According to r2SCAN+rVV10, the reaction Mg-O-H* + SiCl4 → Mg-O-SiCl3* + HCl (next cycle's ligand exchange; following O-H* + MgCp2 → O-Mg(C5H5)* + CpH and then O-Mg(C5H5)* + H2O → O-Mg(OH)* + CpH; the grafted Mg is bonded to two O and one OH of the surface) on α-cristobalite SiO2(101) with 4.9 single silanols per nm² (1.63 nm² cell) (remark: not checked against measurements; the starting surface has a lower form) has an initial-state adsorption energy ΔE_ads (negative if energetically favourable) of -1.49 eV, a ΔE_rxn (separated reactants → separated products) of -0.75 eV, a ΔE from infinitely separated reactants to infinitely separated products for the best of the sites tested of -0.98 eV, an energy of reaction with all products still adsorbed, relative to the isolated reactants of -1.21 eV and a gaseous product desorption energy of 0.47 eV.